orthorhombic indium monosulfide [Pnnm, no. 58], temperature: 600, bands: hse06, carriers: holes, doping: 19 | strained cells' stresses (r²SCAN) | P-wave modulus (AMSET input) 53 GPa
trigonal indium(III) sulfide [P3₁12, no. 151], temperature: 300, bands: hse06, carriers: electrons, doping: 19 | strained cells' stresses (r²SCAN) | P-wave modulus (AMSET input) 90 GPa
rhombohedral ordered Ga₀.₅Al₀.₅Sb [R3m, no. 160] | strained cells' stresses (r²SCAN+rVV10) | P-wave modulus (AMSET input) 101 GPa
Cd3Te2S [P3m1] | strained cells' stresses (r²SCAN+rVV10) | P-wave modulus (AMSET input) 66 GPa
half-Heusler ZrRuTe, temperature: 900, bands: hse06, carriers: holes, doping: 19 | strained cells' stresses (r²SCAN) | P-wave modulus (AMSET input) 240 GPa
monoclinic Tl₂SiTe₃ [P2₁/c, no. 14], temperature: 600, bands: hse06, carriers: electrons, doping: 19 | strained cells' stresses (r²SCAN+rVV10) | P-wave modulus (AMSET input) 32 GPa
cubic CaSnN₂ (calcium tin nitride) [Fd3̄m, no. 227], temperature: 600, bands: hse06, carriers: holes, doping: 19 | strained cells' stresses (r²SCAN) | P-wave modulus (AMSET input) 297 GPa
orthorhombic In₄S₃ (indium sulfide) [Pnma, no. 62], temperature: 900, bands: hse06, carriers: holes, doping: 19 | strained cells' stresses (r²SCAN) | P-wave modulus (AMSET input) 38 GPa
rhombohedral CsNaSn₂Sb₂ (cesium sodium tin antimonide) [R3m, no. 160] | strained cells' stresses (r²SCAN+rVV10) | P-wave modulus (AMSET input) 47 GPa
rhombohedral ScSbTe₃ [R3m, no. 160], temperature: 600, bands: hse06, carriers: holes, doping: 19 | strained cells' stresses (r²SCAN+rVV10) | P-wave modulus (AMSET input) 62 GPa
Cs2LiBi [P63/mmc], temperature: 600, bands: hse06, carriers: holes, doping: 19 | strained cells' stresses (r²SCAN+rVV10) | P-wave modulus (AMSET input) 20 GPa
trigonal CsCu₃O₂ (cesium copper oxide) [P3̄m1, no. 164], temperature: 900, bands: hse06, carriers: electrons, doping: 19 | strained cells' stresses (r²SCAN) | P-wave modulus (AMSET input) 34 GPa
tetragonal cadmium diarsenide [I4₁22, no. 98], temperature: 300, bands: hse06, carriers: holes, doping: 19 | strained cells' stresses (r²SCAN+rVV10) | P-wave modulus (AMSET input) 77 GPa
cubic K₄ZnGa₁₂P₁₀ (potassium zinc gallium phosphide) [I4̄3m, no. 217], temperature: 600, bands: hse06, carriers: electrons, doping: 19 | strained cells' stresses (r²SCAN) | P-wave modulus (AMSET input) 130 GPa
rhombohedral ordered Ge₁.₅Si₀.₅Te₃ [R3, no. 146], temperature: 600, bands: hse06, carriers: electrons, doping: 19 | strained cells' stresses (r²SCAN+rVV10) | P-wave modulus (AMSET input) 31 GPa
tetragonal CuAu₂TaTe₄ (copper gold tantalum telluride) [P4̄2m, no. 111], temperature: 600, bands: hse06, carriers: holes, doping: 19 | strained cells' stresses (r²SCAN) | P-wave modulus (AMSET input) 57 GPa
full-Heusler Ru₂TiSi | strained cells' stresses (r²SCAN) | P-wave modulus (AMSET input) 465 GPa
Ga2Te5 [Cmc21], temperature: 600, bands: hse06, carriers: holes, doping: 19 | strained cells' stresses (r²SCAN+rVV10) | P-wave modulus (AMSET input) 37 GPa
rhombohedral Bi₂SeS₂ [R3̄m, no. 166], temperature: 900, bands: hse06, carriers: holes, doping: 19 | strained cells' stresses (r²SCAN+rVV10) | P-wave modulus (AMSET input) 62 GPa
ilmenite-type ZnGeO3 [R-3], temperature: 300, bands: hse06, carriers: electrons, doping: 19 | strained cells' stresses (r²SCAN) | P-wave modulus (AMSET input) 279 GPa
triclinic ordered Mg₀.₂₅Hg₀.₇₅As₄ [P1, no. 1], temperature: 600, carriers: electrons, doping: 19 | r2SCAN meta-GGA | P-wave modulus (AMSET input) 61 GPa
trigonal silicon carbide [P3̄m1, no. 164], temperature: 900, bands: hse06, carriers: holes, doping: 19 | strained cells' stresses (r²SCAN) | P-wave modulus (AMSET input) 473 GPa
Si19C4 [P-43n], temperature: 900, bands: hse06, carriers: holes, doping: 19 | strained cells' stresses (r²SCAN) | P-wave modulus (AMSET input) 194 GPa
cubic Cs₄HgGa₁₂Sb₆P₄ [I4̄3m, no. 217], temperature: 900, bands: hse06, carriers: electrons, doping: 19 | strained cells' stresses (r²SCAN) | P-wave modulus (AMSET input) 107 GPa
MgGa2SiAs4 [I-42m] | strained cells' stresses (r²SCAN) | P-wave modulus (AMSET input) 121 GPa
Mg3AsP [P3m1], temperature: 900, bands: hse06, carriers: electrons, doping: 19 | strained cells' stresses (r²SCAN+rVV10) | P-wave modulus (AMSET input) 101 GPa
tetragonal silver gallium telluride [I4̄2d, no. 122], temperature: 600, bands: hse06, carriers: holes, doping: 19 | strained cells' stresses (r²SCAN+rVV10) | P-wave modulus (AMSET input) 73 GPa
Hg2AsP3 [P21], temperature: 600, bands: hse06, carriers: holes, doping: 19 | strained cells' stresses (r²SCAN+rVV10) | P-wave modulus (AMSET input) 99 GPa
Cs2KBi [P63/mmc], temperature: 600, bands: hse06, carriers: holes, doping: 19 | strained cells' stresses (r²SCAN+rVV10) | P-wave modulus (AMSET input) 19 GPa
rhombohedral SrPb₄Se₅ (strontium lead selenide) [R3̄m, no. 166] | strained cells' stresses (r²SCAN+rVV10) | P-wave modulus (AMSET input) 92 GPa
rhombohedral NaAg₃Ni₂O₆ (sodium silver nickel oxide) [R3̄c, no. 167], temperature: 600, bands: hse06, carriers: electrons, doping: 19 | strained cells' stresses (r²SCAN) | P-wave modulus (AMSET input) 200 GPa
Ba2Cu2O5 [Pna21] | strained cells' stresses (r²SCAN+U) | P-wave modulus (AMSET input) 68 GPa